Computed values

[PBEsol] Mn₂CoPd₂Ni₃ (Pmm2, no. 25), neutral vacant manganese site (Va_{Mn}) (next to 2 Co, 4 Ni and 6 Pd), cell size N_atoms = 32: density of states within about 0.4 eV of the Fermi level = 1.286 states/eV per atom, spin polarisation near the Fermi level = 0.07 %, net spin moment of the cell = 36.94 μB, largest spin moment on one atom = 3.435 μB
[HSE06] Ti₅InGa₂ (I4/mcm, no. 140), neutral vacant indium site (Va_{In}), cell size N_atoms = 32: density of states within about 0.4 eV of the Fermi level = 0.671 states/eV per atom
[PBEsol] NbIrZn (P6̄2m, no. 189), zinc-site gallium (Ga_{Zn}), 1-in-9 replacement: density of states within about 0.4 eV of the Fermi level = 0.691 states/eV per atom
[r2SCAN] La₃Tl₄Sn₂ (C2/m, no. 12): density of states within about 0.4 eV of the Fermi level = 0.322 states/eV per atom